Computed values

tetragonal CdTe2Zn (space group P-4m2, No. 115), vacancy-mediated Zn self-diffusion, ion charge: 2, path: the easiest that leads in all three directions by r2SCAN+rVV10 on a learned potential's paths -> 3D migration energy E_m restricted to the mobile ion's regular lattice sites 1.64 eV
tetragonal CdSe2Zn (space group P-4m2, No. 115), vacancy-mediated Zn self-diffusion, ion charge: 2, path: the easiest that leads in all three directions by r2SCAN+rVV10 on a learned potential's paths -> 3D migration energy E_m restricted to the mobile ion's regular lattice sites 1.75 eV
Y7ScO12 (space group C2/c), Y migration by the vacancy mechanism, charge: 3, path: the easiest that leads in all three directions by r2SCAN on a learned potential's paths -> 3D migration energy E_m restricted to the mobile ion's regular lattice sites 2.72 eV
rhombohedral CdMgTe2 (space group R3m, No. 160), vacancy-mediated Mg self-diffusion, ion charge: 2, path: the easiest that leads in all three directions by r2SCAN+rVV10 on a learned potential's paths -> 3D migration energy E_m restricted to the mobile ion's regular lattice sites 2.05 eV